First-principles data

Within DD-PBE0 on HSE06 geometries, a defect pair of a F interstitial and a F interstitial in alpha-quartz SiO2 [P3_221] (charge -1, spin 1/2, about C1 symmetry, nucleus: O with 2 Si at 1.63 to 1.75 Å, 2.25 Å from the atom with the most spin) (remark: this charge is never the stable one; HSE06, which gave the structure, may spread the hole too far) is found to have a ¹⁷O isotropic hyperfine coupling constant of -54.5 MHz, a ¹⁷O dipolar hyperfine coupling T (A∥ = a_iso + 2T) of -51.5 MHz, an oxygen-17 quadrupole coupling constant (QCC) of 5.41 MHz and a spin density integrated over the atom's Voronoi cell of 0.303 electrons.